Simulation summary

Formula & Symmetry & Method & Result & measured \\
\hline
LaY$_2$ScO$_6$ & P$\bar{1}$, no. 2 & PBE & density 5.03 g/cm³; energy above competing phases 33 meV/atom; cohesive energy 7.06 eV/atom & - \\
neodymium chromite & Pnma, no. 62 & r2SCAN & density 7.05 g/cm³; energy above competing phases -115 meV/atom & density 7.088 g/cm³ (perovskite, from unit-cell volume) \\
KCo$_2$F$_6$ & Cm, no. 8 & r2SCAN+U & density 3.26 g/cm³; energy above competing phases 40 meV/atom & - \\
Ho$_3$NiPt$_2$Sn$_3$ & P$\bar{6}$2m, no. 189 & PBE & density 11.39 g/cm³; energy above competing phases -29 meV/atom; states at Fermi level 0.32 per eV per atom & - \\
Ti2AlN & P63/mmc & PBE & density 4.29 g/cm³; energy above competing phases -50 meV/atom; cohesive energy 5.99 eV/atom; states at Fermi level 0.49 per eV per atom & density 4.3 g/cm³ (H phase, from X-ray lattice parameters) \\
RhGeAs & Pmn2$_1$, no. 31 & r2SCAN & density 8.20 g/cm³; energy above competing phases 41 meV/atom; cohesive energy 4.49 eV/atom; states at Fermi level 0.23 per eV per atom & - \\
K$_2$BeSi$_5$S$_{12}$ & P1, no. 1 & r2SCAN+rVV10 & density 2.35 g/cm³; energy above competing phases 0 meV/atom; cohesive energy 4.32 eV/atom & - \\
SrHgGe & P6$_3$mc, no. 186 & PBE & density 7.24 g/cm³; energy above competing phases -5 meV/atom; cohesive energy 2.34 eV/atom; states at Fermi level 0.08 per eV per atom & - \\